[r²SCAN+rVV10] α-cristobalite SiO2(101) with 4.9 single silanols per nm², reaction O-TaCl2(OH)2* + H2O → O-TaCl(OH)3* + HCl (co-reactant's ligand exchange; following O-H* + TaCl5 → O-TaCl4* + HCl and then O-TaCl4* + H2O → O-TaCl3(OH)* + HCl and then O-TaCl3(OH)* + H2O → O-TaCl2(OH)2* + HCl; the grafted Ta is bonded to one O and one OH of the surface), 1.63 nm² cell (remark: the saddle may be that of another motion; charges from the smooth valence density): net charge on the reacting Ta atom from Bader analysis of the transition state = 2.90 e, net charge on the reacting Cl atom from Bader analysis of the transition state = -0.51 e, net charge on the reacting O atom from Bader analysis of the transition state = -1.25 e, net charge on the reacting H atom from Bader analysis of the transition state = 0.46 e